Computed values

copper (Fm3̄m, no. 225), free-standing (110) slab, 3.03 nm thick,, 24 monolayers, 300 K, transport along [11̄0], projected onto atomic spheres; r²SCAN; share of the ballistic conductance (layer 7 from the top): 4.3 %; share of the ballistic conductance (layer 8 from the top): 4.2 %; share of the ballistic conductance (layer 9 from the top): 4.2 %; share of the ballistic conductance (layer 10 from the top): 4.1 %; share of the ballistic conductance (layer 11 from the top): 4.2 %; share of the ballistic conductance (layer 12 from the top): 4.2 %
Ru (P63/mmc), free-standing 1.07 nm thick (0001) film, 5 atomic layers, with 7.9 Cl atoms/nm² adsorbed in an ordered layer on the top face, 300 K, current along [11-20], by projection on atomic spheres; r²SCAN (remark: the adsorbed atoms are so close that they probably repel and overlap); share of the ballistic conductance (on the adsorbed Cl): 1.7 %; share of the ballistic conductance (layer 1 from the top): 23.8 %; share of the ballistic conductance (layer 2 from the top): 14.8 %; share of the ballistic conductance (layer 3 from the top): 16.4 %; share of the ballistic conductance (layer 4 from the top): 18.4 %; share of the ballistic conductance (layer 5 from the top): 24.9 %